Formula	Symmetry	System	Functional	Remark	Work function φ [eV]
LiSbS	P21/m	(010) surface, 10.9 Å film	N12	-	3.8
BaZnAl2	R-3m	(11-20) slab, 8.6-Å-thick slab	PBEsol+D3(BJ)	-	3.4
Ba2VS4	I4/mmm	(100) slab, 11.5-Å-thick slab	HSE06 hybrid DFT	-	4.7
MgGa2Al2	I4/mmm	(100) slab, 6.2-Å-thick slab	PBEsol+D3	-	4.4
Ti2NbSb	P4/mmm	(110) surface, 9.7 Å film	r²SCAN+SOC	-	4.3
alpha-WB	I41/amd	(100) surface, 6.2 Å film	r2SCAN meta-GGA	-	4.6
Zr4CoNi	I422	(100) slab, 6.3-Å-thick slab	v2-sregTM	-	3.1
ScNb2Si2	P4/mbm	(100) slab, 13.7-Å-thick slab	r2SCAN meta-GGA	-	3.8
YFe4Si2	P42/mnm	(100) slab, 7.0-Å-thick slab	MS-B86bl	-	4.4
NiAgSe3	C2/m	(010) slab, 5.8-Å-thick slab	DFT-LDA	doubtful	5.3
LaYNiCu	F-43m	(110) slab, 9.8-Å-thick slab	DFT-LDA	-	3.0
MoCoNi2Si5	Imm2	(010) surface, 3.8 Å film	r²SCAN+rVV10	-	4.8
HfMoN	P4/nmm	(101) slab, 8.8-Å-thick slab	DFT-LDA	-	4.5
Sr2Pt2Al3	C2/m	(001) slab, 19.4-Å-thick slab	DFT (PBEsol)	-	3.4
Mg2GaAl2	P2/m	(001) slab, 6.9-Å-thick slab	DFT (PBEsol)	doubtful	4.1
Ag5Se	P-62m	(10-10) slab, 17.5-Å-thick slab	rMS-RPBEl	-	4.8
MoPt3Cu2	P4/mmm	(101) slab, 5.3-Å-thick slab	r²SCAN+SOC	-	5.2
TiVCrMn	P4mm	(110) slab, 6.1-Å-thick slab	DFT (PBEsol)	doubtful	4.7
InSbSe3	-	neutral Sb vacancy in a sheet, 35 atoms per supercell	DFT-LDA	doubtful	5.7
LaGa3Al	I4mm	(100) surface, 6.7 Å film	DFT (PBEsol)	-	4.0
CaY2Ag6	P6/mmm	(10-10) slab, 21.0-Å-thick slab	DFT (PBEsol)	-	3.8
Hf2PdGe2	P4/mbm	(100) slab, 13.1-Å-thick slab	HSE12	-	3.5
Rh4Pt5Zn	P4/mmm	(110) slab, 7.7-Å-thick slab	DFT (PBEsol)	-	5.4
AlGeTe3	-	Bi dopant on a Ge site in a sheet, 1 of 4 replaced	HSE06 hybrid DFT	-	5.5
Ni2AgSi	-	(110) thin film, about 8 Å thick, orientation given in the ordered crystal's axes, with gold in place of the outermost silver	optB86b-vdW	-	5.0
Fe5Rh	-	(100) film, about 13 Å thick, with Os for the outermost Fe	TM	-	5.2
Sc3Ru2PdIn3	P-62m	(10-10) slab, 19.8-Å-thick slab	DFT (PBEsol)	-	3.9
TiNbCN	I41md	(110) slab, 7.7-Å-thick slab	BEEF-vdW	-	3.8
PdZn8	I4/mmm	(100) slab, 8.1-Å-thick slab	r2SCAN meta-GGA	-	3.9
Ta10W	C2/m	(001) slab, 6.2-Å-thick slab	HSE03	-	3.7
CsCl-type LaAg	-	(110) slab, 15.9-Å-thick slab	MS0	-	2.8
PdTl2	I4/mcm	(101) slab, 10.9-Å-thick slab	HSEsol+SOC	-	4.1